{"formula": "monoclinic Sb3Se4", "sg": "C2/m", "xc": "r²SCAN+rVV10", "mean Bader basin volume V_Bader of Sb [Å^3]": 24.1, "mean Bader basin volume V_Bader of Se [Å^3]": 32.4}